Calculated properties

amorphous In-Ga-Zn-O (In:Ga:Zn = 1:1:2), Zn atom (bonded to 4 O; 3.60 Å from the defect) at an O vacancy holding two H (charge +2; as one H on metal and a hydroxyl; the missing O was bonded to 2 In and 2 Zn; nearest metals In at 2.0 Å, Zn at 2.5 Å, In at 2.8 Å, Zn at 3.1 Å and Zn at 3.5 Å); r²SCAN (remark: such values missed their lab check; a learned potential made the glass); electric quadrupole interaction constant C_Q(⁶⁷Zn) 19.7 MHz; electric field gradient asymmetry parameter 0.14
amorphous In-Ga-Zn-O (In:Ga:Zn = 1:1:4), Zn atom (neighbours O at 1.91, 1.99 and 2.06 Å; H at 1.69 Å; nearest metal Zn at 2.89 Å; 1.69 Å from the defect) at an O vacancy holding one H (charge +1; as H on metal; the missing O was bonded to 1 In and 3 Zn; nearest metals Zn at 1.7 Å, Zn at 1.9 Å, In at 2.2 Å, Zn at 2.5 Å and Ga at 3.6 Å); HSE06 on r2SCAN geometries (remark: such values missed their lab check; a learned potential made the glass); electric quadrupole interaction constant C_Q(⁶⁷Zn) 35.6 MHz; electric field gradient asymmetry parameter 0.30
amorphous In-Ga-Zn oxide (In:Ga:Zn = 1:3:6), Zn atom (bonded to 4 O; 3.31 Å from the defect) at interstitial H (charge -1; as a hydroxyl; nearest metals Zn at 2.5 Å, Ga at 2.5 Å, In at 2.6 Å, Zn at 2.6 Å and Zn at 2.9 Å); LAK on r2SCAN geometries (remark: such values missed their lab check; a learned potential made the glass; metals trap two of the electrons, and in HSE06 such forms are almost never as stable as charge +1; includes a lasting rearrangement of the glass); electric quadrupole interaction constant C_Q(⁶⁷Zn) 32.8 MHz
InGaZnO4 quenched into the amorphous state at 270 K ps⁻¹, Zn atom (with a share of the trapped electrons; neighbours O at 2.06, 2.10 and 2.24 Å; nearest metal Zn at 2.57 Å; 1.67 Å from the defect) at an O vacancy (charge 0; the missing O was bonded to 1 In and 2 Zn; nearest metals Zn at 1.7 Å, Zn at 1.7 Å, In at 2.5 Å, Ga at 3.6 Å and Zn at 3.6 Å); LAK on r2SCAN geometries (remark: such values missed their lab check; a learned potential made the glass); electric quadrupole interaction constant C_Q(⁶⁷Zn) 19.6 MHz; electric field gradient asymmetry parameter 0.77
indium zinc oxide (amorphous, 1 In per 1 Zn), Zn atom (bonded to 4 O; 2.52 Å from the defect) at interstitial H (charge -1; as a hydroxyl; nearest metals Zn at 2.5 Å, In at 2.6 Å, In at 2.7 Å, Zn at 2.8 Å and In at 2.8 Å); HSE06 on r2SCAN geometries (remark: such values missed their lab check; a learned potential made the glass; it may ionize in a larger cell; metals trap two of the electrons, and in HSE06 such forms are almost never as stable as charge +1; includes a lasting rearrangement of the glass); electric quadrupole interaction constant C_Q(⁶⁷Zn) -23.0 MHz
amorphous Ga-Zn oxide (Ga:Zn = 1:5), Zn atom (bonded to 4 O; 2.11 Å from the defect) at an O vacancy (charge +2; the missing O was bonded to 4 Zn; nearest metals Zn at 2.1 Å, Zn at 2.3 Å, Zn at 2.3 Å, Zn at 2.4 Å and Zn at 2.9 Å); HSE06 on r2SCAN geometries (remark: such values missed their lab check; a learned potential made the glass); electric quadrupole interaction constant C_Q(⁶⁷Zn) 42.1 MHz
amorphous In-Ga-Zn-O (In:Ga:Zn = 5:1:6), Zn atom (bonded to 4 O; 3.58 Å from the defect) at an O vacancy (charge +2; the missing O was bonded to 1 In, 1 Ga and 2 Zn; nearest metals Zn at 2.0 Å, Ga at 2.1 Å, In at 2.3 Å, Zn at 2.8 Å and Zn at 3.0 Å); LAK on r2SCAN geometries (remark: such values missed their lab check; a learned potential made the glass); electric quadrupole interaction constant C_Q(⁶⁷Zn) -8.4 MHz
amorphous In-Ga-Zn-O (In:Ga:Zn = 2:1:3), Zn atom (bonded to 4 O; to 5 O without the defect; 2.37 Å from the defect) at an O vacancy holding two H (charge 0; as two H on metals; the missing O was bonded to 1 In and 2 Zn; nearest metals Zn at 2.2 Å, In at 2.2 Å, Zn at 2.4 Å, In at 2.9 Å and Zn at 3.2 Å); r²SCAN (remark: such values missed their lab check; a learned potential made the glass); electric quadrupole interaction constant C_Q(⁶⁷Zn) 55.8 MHz; electric field gradient asymmetry parameter 0.56